{"formula": "Cd1 I3 Rb1", "sg": "P63mc, No. 186", "xc": "r²SCAN", "remark": "doubtful", "harmonic average of the effective mass of holes over crystal directions [m₀]": 0.758}
{"formula": "Au1 Cu1 O1", "sg": "Cmme, No. 67", "case": "external pressure of 3 GPa", "xc": "GW (G0W0 from PBE)", "remark": "doubtful: the gap is so narrow that the bands may be crossed or inverted", "calculated band gap [eV]": 0.1}